Compound & Space group & Method & Result \\
\hline
ordered Cd0.125Zn0.875S0.75Se0.25 & P3m1 & HSE06 & theoretical minimum direct band gap 2.484 eV; directionally averaged hole effective mass (harmonic mean) 0.448 mₑ \\
Ag2HgSiSTe3 & Cm & PBEsol & formation energy from the elements -0.13 eV/atom \\